Calculations on La/Ga co-doped BaTiO3 perovskite (4 La replacing Ba and 4 Ga replacing Ti per 8 f.u.) (one SQS, stress-free, space group Cc) with DFT-PBEsol (remark: not checked against measurements) yield a wavenumber of the lowest-lying optic mode at the Brillouin-zone centre (40-atom cell, no LO–TO splitting) of 61 cm^-1 and a maximum zone-center optical frequency ω_max for the 40-atom cell excluding LO-TO splitting of 773 cm^-1.
With r²SCAN+rVV10, we obtain for a short-circuited Mo(110)/Hf0.5Zr0.5O2(001)/Mo(110) capacitor with a polar Pca2_1 film (8 cation planes thick, ordered alloy, bcc Mo strained to fit the film, abrupt single-domain model, polarization counted from cubic fluorite, with Zr in place of all the outermost cations at its top interface, polarized toward the top interface, at the interface that the polarization points away from) (remark: not checked against measurements) an areal number density of film Zr to electrode Mo contacts of 13.9 per nm², a shortest contact distance between film Zr and electrode Mo atoms of 2.95 Å and an average Zr(film)–Mo(electrode) contact distance of 3.43 Å.
With HSE06 on r²SCAN+rVV10 geometries, we obtain for monoclinic (P21/c) Hf0.5Zr0.5O2 with Y on 3.12% of the cation sites and H on 1.56% of the anion sites (stress-free, one quasi-random Zr16Hf15YO63H cell) (remark: not checked against measurements) a theoretical band-gap energy (counting any defect levels) of 5.43 eV.
Calculations on a lone Pd ad-atom on Mg(0001) with r²SCAN+rVV10 yield a nearest-neighbour distance to Mg at the preferred adsorption site of 2.46 Å, a height h at the preferred adsorption site, above the top atom of the clean surface of 1.48 Å and a magnitude of the adatom's Hirshfeld magnetic moment (spin only) at the lowest-energy site of 0.00 Bohr magnetons.
With transition-state theory on r²SCAN+rVV10, we obtain for the ligand transfer O* + WOF4 → O-WOF3* + F*, which hands F to a top Mo atom (originally bonded to 6 O) on pristine α-MoO3(010) (cell area 1.29 nm²) (remark: not checked against measurements; a higher saddle may lie on the way; a lower path may exist; the slab may be too thin) a base-10 logarithm of the forward rate per unoccupied site in s⁻¹, from the gas at 1 Torr, 150 °C of -5.4, a base-10 logarithm of the forward rate per unoccupied site in s⁻¹, from the gas at 1 Torr, 250 °C of -4.4, a base-10 logarithm of the forward rate per unoccupied site in s⁻¹, from the gas at 1 Torr, 350 °C of -3.7, a lg(k/s⁻¹) at 150 °C, reactant already adsorbed of -0.5, a lg(k/s⁻¹) at 250 °C, reactant already adsorbed of 1.9 and a lg(k/s⁻¹) at 350 °C, reactant already adsorbed of 3.5.
Calculations on the Ti_Si–O_C center in 4H-silicon carbide (most stable configuration of each charge state) with DFT-HSE06 (remark: not checked against measurements) yield a ΔV_rel (q = +1, E_F = E_V) of 3.9 Å³, a charge-state +1 relaxation volume, Fermi level pinned to the conduction band edge of 4.3 Å³, a change in formation energy per unit tensile biaxial strain in the (001) plane for charge state +1 with the Fermi level at the valence band maximum of -216 meV/%, a lowest slope of formation energy vs. tensile strain among defect orientations, uniaxial stress along [100], charge +1, Fermi level at the valence band maximum of -98 meV/% and an upper limit over orientations of the formation energy vs. tensile strain slope, uniaxial stress along [100], charge +1, Fermi energy at the valence band edge of -60 meV/%.
Calculations on a Si dangling bond with mixed back-bonding (two O, one Si) near SiO2-covered Si(111) (1.4 Å into the amorphous SiO2 from interface 1, total charge 0, reaction: Si• + HCl → Si-Cl + H) with DFT-HSE06 (remark: one path at one site in one model; the released atom ends up bonded, not free; an end point may not be fully relaxed; more than one step, with one saddle converged; not checked against measurements) yield a reverse barrier of 1.48 eV.
Calculations on the recoil ejection of Ti from the surface of surface obtained by adding 11.2 O atoms per nm² to the bare (100) face of TiN (kick along the outward normal to Ti, 1 Ti-N and 4 Ti-O bonds to the surface, 0.42 Å below the highest atom, 0.71 nm² cell at 0 K, one trajectory at 23.52 eV recoil) with r²SCAN molecular dynamics yield a pull-back force on Ti at 5.61 fs of 4.60 eV/Å, a pull-back force on Ti at 11.52 fs of 5.78 eV/Å, a pull-back force on Ti at 16.82 fs of 8.82 eV/Å, a pull-back force on Ti at 24.06 fs of 7.95 eV/Å, a pull-back force on Ti at 32.76 fs of 5.99 eV/Å and a pull-back force on Ti at 41.44 fs of 3.31 eV/Å.